Calculated properties

formula  space group  case  functional  remark  lattice thermal conductivity (a) [W/(m K)]  lattice thermal conductivity (b) [W/(m K)]  lattice thermal conductivity (c) [W/(m K)]
Ba3ThSe7  No. 44  evaluated at temperature T = 600 K  r2SCAN+rVV10  -  0.92  0.80  0.71
clinohedrite (CaZnSiO4·H2O)  -  evaluated at temperature T = 300 K  r²SCAN  -  4.7  3.6  5.0
α-zirconium monosilicide  No. 62  evaluated at temperature T = 600 K  r²SCAN  metallic, and in good metals electrons carry most of the heat; by r2SCAN, their part is 37 W/(m K) at 300 K; the lattice part leaves out scattering by electrons, so may be too high  13  16  13
IrF3 (iridium trifluoride)  No. 167  evaluated at temperature T = 300 K  r²SCAN  -  23  23  33